DFT results

Within rev-vdW-DF2, an ordered monolayer of the carboxylic acid C3H6O2 (R-COOH → RCOO* + H*, R = ethyl, H* on a surface anion) on bare (10-10)-oriented GaN surface (remark: not checked against measurements; a small difference, which magnifies errors) is found to have a differential reaction energy per molecule from 2.43 to 3.04 molecules/nm² (negative = favorable) of -3.5 eV and a differential reaction energy per molecule from 3.04 to 4.06 molecules/nm² (negative = favorable) of -2.3 eV.